DFT results

Calculations on a Si dangling bond (backed by three O) near the interface of SiO2 on Si(001) (model 4) (3.3 Å into the amorphous SiO2 from interface 1) with r²SCAN (remark: one site in one model; shallow levels aren't counted; its depth differs with its charge) yield an equilibrium trap charge state with EF at Ev of Si of 1 e and a stable charge state with the Fermi level at the conduction band minimum of Si of 0.00 e.

Calculations on near-interface O vacancy in HfO₂/Si(001) (Si(001)/a-HfO₂, lower interface (#2), 3.2 Å into the HfO₂, bonded to 3 Hf) with HSE06 (remark: one site in one model; shallow levels aren't counted; a lower structure may be missing) yield an equilibrium trap charge state with EF at Ev of Si of 2 e and a stable charge state with the Fermi level at the conduction band minimum of Si of 0.00 e.

Calculations on a Si dangling bond (backed by two Si and one O) near the interface of Al2O3/SiO2 on Si(001) (0.6 Å into the Si from interface 1, the upper (001) face of Si against SiO2) with HISS (remark: one site in one model; shallow levels aren't counted) yield an equilibrium trap charge state with EF at Ev of Si of 1 e and a stable charge state with the Fermi level at the conduction band minimum of Si of 0.00 e.

With HISS, we obtain for near-interface N vacancy in Si₃N₄/Si(001) (2.4 Å from interface 1 in a-Si₃N₄, coordinated by 3 Si) (remark: one site in one model; shallow levels aren't counted; includes a wider rearrangement of the stack) an equilibrium trap charge state with EF at Ev of Si of 1 e and a stable charge state with the Fermi level at the conduction band minimum of Si of -1 e.